With r2SCAN+rVV10, we obtain for platinum(II) iodide (space group Im3̄m, no. 229) (non-spin-polarized) a calculated band gap of 0.13 eV. Calculations on Sc₂Zr₄GeSe₁₂ (space group C2/m, no. 12) with r²SCAN yield a formation energy of -1.50 eV/atom. Calculations on the NbAl₁₂(43̄1̄1) surface (space group R3̄, no. 148) with RPBE yield an adsorption energy of N by RPBE of -1.25 eV. With r2SCAN+U, we obtain for HgMnTeO₆ (space group P321, no. 150) a formation energy of -1.19 eV/atom.